Calculated properties

DFT (r2SCAN) predicts that CrMgRh6 (space group P4/mmm) has a magnetic moment of 0.00 μB/atom.